DFT results

r2SCAN+rVV10 run on Mo(110) [Im-3m] with a FePt(100) [P4/mmm] overlayer finished: work of separation per unit area = 4.82 J m-2, shortest interfacial contact distance = 2.60 Å, interfacial contact potential = -0.0179 eV
r2SCAN+rVV10 run on BaSnO3(100) [Pm-3m] with a KF(100) [Fm-3m] overlayer finished: work of separation per unit area = 0.828 J m-2, shortest interfacial contact distance = 2.12 Å, dipole-induced potential shift at the interface = -2.70 eV
r2SCAN+rVV10 run on R-3m PdCoO2(0001) on Cmcm InVO4(001) (remark: this method failed a lab check: work of separation) finished: work of separation per unit area = 2.03 J m-2
r2SCAN+rVV10 run on Pnma NiSi(011) on P4/mcc NbTe4(100) finished: work of separation per unit area = 0.913 J m-2, shortest interfacial contact distance = 2.48 Å, interfacial contact potential = -0.0624 eV
r2SCAN+rVV10 run on R-3m Sb(01-15) on Pnma SrCaSi(001), fit 2 (remark: this method failed a lab check: work of separation) finished: work of separation per unit area = 1.03 J m-2
r2SCAN+rVV10 run on NaInSe2(01-12) [R-3m] with an Y3Ge4(001) [Cmcm] overlayer (remark: this method failed a lab check: work of separation) finished: work of separation per unit area = 1.06 J m-2
r2SCAN+rVV10 run on Si(100) [Fd-3m] with a Rb2S3(110) [Cmc2_1] overlayer, fit 2 finished: work of separation per unit area = 0.793 J m-2, shortest interfacial contact distance = 2.17 Å, dipole-induced potential shift at the interface = -1.79 eV
r2SCAN+rVV10 run on Fm-3m Pt(111) on P212121 ZnO2H2(010) (remark: this method failed a lab check: work of separation) finished: work of separation per unit area = 1.38 J m-2
r2SCAN+rVV10 run on TiO2(110) [P4_2/mnm] with a ZrSe2(0001) [P-3m1] overlayer finished: work of separation per unit area = 0.275 J m-2, shortest interfacial contact distance = 3.04 Å, dipole-induced potential shift at the interface = 0.124 eV
r2SCAN+rVV10 run on RbLaS2(0001) [R-3m] with a Sb(0001) [R-3m] overlayer (remark: this method failed a lab check: work of separation) finished: work of separation per unit area = 0.202 J m-2
r2SCAN+rVV10 run on Al2O3(100) [C2/m] with a PaAs2(001) [P4/nmm] overlayer (remark: this method failed a lab check: work of separation) finished: work of separation per unit area = 0.368 J m-2
r2SCAN+rVV10 run on Cu(001) on LiTaO3(10−10) (lithium niobate type) (remark: this method failed a lab check: a work of adhesion's change between two substrates) finished: interface separation energy = 1.00 J m-2, work of adhesion W_ad (at most 2γ_metal) = 1.00 J m-2, wetting angle = 120 deg
r2SCAN+rVV10 run on Sb2S3(101) [Pnma] with a PaOBr3(10-1) [C2/m] overlayer finished: work of separation per unit area = 0.161 J m-2, shortest interfacial contact distance = 3.29 Å, dipole-induced potential shift at the interface = -0.451 eV
r2SCAN+rVV10 run on Fm-3m AgBr(100) on R-3 CaSnO3(0001), fit 2 finished: work of separation per unit area = 0.710 J m-2, shortest interfacial contact distance = 2.30 Å, dipole-induced potential shift at the interface = 2.14 eV
r2SCAN+rVV10 run on CaAl4O7(11-1) [C2/c] with a PbI2(0001) [P6_3mc] [4H polytype] overlayer finished: work of separation per unit area = 0.377 J m-2, shortest interfacial contact distance = 2.18 Å, dipole-induced potential shift at the interface = 0.763 eV
r2SCAN+rVV10 run on BiSe2(10-1) [C2/m] with a Nb4N5(100) [I4/m] overlayer (remark: this method failed a lab check: work of separation) finished: work of separation per unit area = 2.05 J m-2
r2SCAN+rVV10 run on CuInSe2(110) [I-42d] with a LaInO3(001) [Pnma] overlayer, fit 2 finished: work of separation per unit area = 1.18 J m-2, shortest interfacial contact distance = 1.94 Å, dipole-induced potential shift at the interface = -0.695 eV
r2SCAN+rVV10 run on Fm-3m Mg2Ge(110) on I-42d CuGaS2(110), fit 2 finished: work of separation per unit area = 0.864 J m-2, shortest interfacial contact distance = 2.39 Å, dipole-induced potential shift at the interface = -1.03 eV
r2SCAN+rVV10 run on Au(111) [Fm-3m] with a Ra(110) [Im-3m] overlayer finished: work of separation per unit area = 2.03 J m-2, shortest interfacial contact distance = 3.04 Å, interfacial contact potential = -2.90 eV
r2SCAN+rVV10 run on Ba4Sb2O(001) [I4/mmm] with a Ta2O5(110) [C2/c] overlayer finished: work of separation per unit area = 1.23 J m-2, shortest interfacial contact distance = 2.54 Å, dipole-induced potential shift at the interface = -0.0814 eV
r2SCAN+rVV10 run on MgTiO3(0001) [R-3] with a WB2(0001) [P6_3/mmc] overlayer (remark: this method failed a lab check: work of separation) finished: work of separation per unit area = 2.40 J m-2
r2SCAN+rVV10 run on BAs(110) [F-43m] with an Ag2MoO4(110) [Fd-3m] overlayer finished: work of separation per unit area = 1.53 J m-2, shortest interfacial contact distance = 1.41 Å, dipole-induced potential shift at the interface = 0.327 eV
r2SCAN+rVV10 run on CoSi(110) [P2_13] with a MoO2(10-1) [P2_1/c] overlayer finished: work of separation per unit area = 1.59 J m-2, shortest interfacial contact distance = 1.66 Å, interfacial contact potential = -0.334 eV
r2SCAN+rVV10 run on LaPb3(111) [Pm-3m] with a PdGe(011) [Pnma] overlayer finished: work of separation per unit area = 1.51 J m-2, shortest interfacial contact distance = 2.75 Å, interfacial contact potential = 1.04 eV